First-principles data

LAK on r2SCAN geometries predicts that an O atom (bonded to 1 In and 2 Ga; 3.46 Å from the defect) at an O vacancy (charge 0; the missing O was bonded to 2 In and 1 Ga; nearest metals In at 1.9 Å, In at 2.0 Å, Ga at 2.9 Å, Zn at 3.9 Å and Zn at 4.0 Å) in low-density amorphous InGaZnO$_{4}$ (5.53 g/cm³) (remark: such values missed their lab check; a learned potential made the glass) has a quadrupole coupling C_Q of ¹⁷O of 3.85 MHz.